Calculated properties

IrCuAl3 (P3m1), -1.2% biaxial strain in the (10-10) plane by PBE => density of states within about 0.2 eV of the Fermi level 0.204 states/eV per atom, energy relative to the unstrained cell 4.132 meV/atom, mean in-plane stress, positive in tension -3.452 GPa
WNbO5 (I4mm, #107) by PBEsol => density of states within about 0.2 eV of the Fermi level 0.269 states/eV per atom
Co3OsZr2 (R-3m, #166) by PBE => density of states within about 0.2 eV of the Fermi level 1.152 states/eV per atom, spin polarisation near the Fermi level -10.10 %, largest spin moment on one atom 0.380 μB
Ni3Ir3GeSi2 (P-6, #174) by r2SCAN => density of states within about 0.2 eV of the Fermi level 0.530 states/eV per atom
Ba2CoNiSe4 (P4mm), on the lattice of Ba2CoNiS4 by r2SCAN => density of states within about 0.2 eV of the Fermi level 0.514 states/eV per atom
TaRuCN (P63mc, #186) by revTPSS (remark: doubtful: the result may owe much to the strain of another method's geometry) => density of states within about 0.2 eV of the Fermi level 0.217 states/eV per atom
Ti4CuPd (P4/mmm, #123), keeping the PdCuAl4 lattice by PBE (remark: doubtful) => density of states within about 0.2 eV of the Fermi level 1.640 states/eV per atom
L12 Pt3Mn (Pm-3m, #221) by PBEsol (remark: doubtful) => density of states within about 0.2 eV of the Fermi level 0.808 states/eV per atom, mean Fermi velocity 3.873 10⁵ m/s
CoPtPdMn (P4mm, #99) by LDA => density of states within about 0.2 eV of the Fermi level 1.487 states/eV per atom, mean Fermi velocity 2.124 10⁵ m/s, spin polarisation near the Fermi level -16.22 %, largest spin moment on one atom 3.033 μB
BSi2N (Pmm2, #25) by PBEsol => density of states within about 0.2 eV of the Fermi level 0.178 states/eV per atom, mean Fermi velocity 8.165 10⁵ m/s
Al2RuMo5 (P-4m2, #115), +1.6% (110) biaxial strain by PBE (remark: doubtful) => density of states within about 0.2 eV of the Fermi level 0.608 states/eV per atom
SnVS4 (C2/m, #12) by LDA => density of states within about 0.2 eV of the Fermi level 0.531 states/eV per atom, largest spin moment on one atom 0.000 μB
Ga3PdSm (I-4m2, #119) by r2SCAN => density of states within about 0.2 eV of the Fermi level 0.962 states/eV per atom, spin polarisation near the Fermi level 52.89 %, largest spin moment on one atom 5.333 μB
Ir2PtNiAl4 (Pm), on the lattice of Ir2PtNiSi4 by r2SCAN => density of states within about 0.2 eV of the Fermi level 0.403 states/eV per atom
WReTe4, sheet by PBEsol => density of states within about 0.2 eV of the Fermi level 0.342 states/eV per atom
PtPdTe2Se2 (Pm), +1.2% uniaxial strain along [010] by PBEsol => density of states within about 0.2 eV of the Fermi level 0.418 states/eV per atom, energy relative to the unstrained cell 1.058 meV/atom, uniaxial stress, positive in tension 1.292 GPa
GaInNAs (P3m1, #156), uniaxial ε_[0001] = +3%, ε⊥ = 0 by PBEsol => density of states within about 0.2 eV of the Fermi level 0.125 states/eV per atom, energy relative to the unstrained cell 8.382 meV/atom, uniaxial stress, positive in tension 4.987 GPa
SnAlLi5Ag (R3m, #160), uniaxial ε_[0001] = -2.4%, ε⊥ = 0 by PBEsol => density of states within about 0.2 eV of the Fermi level 0.321 states/eV per atom, energy relative to the unstrained cell 3.285 meV/atom, uniaxial stress, positive in tension -2.467 GPa
SnSTe, sheet by revPBE+SOC => density of states within about 0.2 eV of the Fermi level 0.673 states/eV per atom
Sn2Li2C3 (R3m, #160), -0.8% (0001) biaxial strain by PBEsol => density of states within about 0.2 eV of the Fermi level 0.311 states/eV per atom, energy relative to the unstrained cell 1.220 meV/atom, mean in-plane stress, positive in tension -1.691 GPa
CoPtNi6 (P4/mmm) by r2SCAN => density of states within about 0.2 eV of the Fermi level 1.169 states/eV per atom, spin polarisation near the Fermi level -72.95 %, largest spin moment on one atom 2.176 μB
D022 Al3Hf by r2SCAN => density of states within about 0.2 eV of the Fermi level 0.296 states/eV per atom, mean Fermi velocity 6.936 10⁵ m/s, shear modulus (Hill average) 93.64 GPa, Young's modulus (Hill average) 221.4 GPa, elastic constant C11 206.7 GPa, elastic constant C12 94.42 GPa
AlMo3 (Immm, #71) by PBE => density of states within about 0.2 eV of the Fermi level 0.769 states/eV per atom, mean Fermi velocity 3.702 10⁵ m/s
Hf3ZrN4 (Cmmm), +1.5% biaxial strain in the (001) plane by PBEsol => density of states within about 0.2 eV of the Fermi level 0.305 states/eV per atom, energy relative to the unstrained cell 8.311 meV/atom, mean in-plane stress, positive in tension 7.728 GPa
CuTi (Pm-3m), on the lattice of CuZr by PBEsol (remark: doubtful) => density of states within about 0.2 eV of the Fermi level 0.883 states/eV per atom, spin polarisation near the Fermi level 1.50 %
Tl2Ga2SbBi3 (Pm), on the lattice of In2Ga2SbBi3 by PBEsol (remark: doubtful: the k-mesh, or the interpolation on it, may be too coarse) => density of states within about 0.2 eV of the Fermi level 0.344 states/eV per atom
Pd by RPBE => density of states within about 0.2 eV of the Fermi level 2.304 states/eV per atom, mean Fermi velocity 2.592 10⁵ m/s
rutile-type IrO2 by optB88-vdW => density of states within about 0.2 eV of the Fermi level 0.506 states/eV per atom
NiSi (F-43m) by PBEsol => density of states within about 0.2 eV of the Fermi level 0.490 states/eV per atom, mean Fermi velocity 8.319 10⁵ m/s
rock-salt ZnS by PBE (remark: doubtful) => density of states within about 0.2 eV of the Fermi level 0.116 states/eV per atom
BAl3Sb4 (Pmm2, #25) by LDA => density of states within about 0.2 eV of the Fermi level 0.330 states/eV per atom
Pt3SSe3Te2 (P3m1, #156), +1.5% (0001) biaxial strain by r2SCAN (remark: doubtful) => density of states within about 0.2 eV of the Fermi level 0.261 states/eV per atom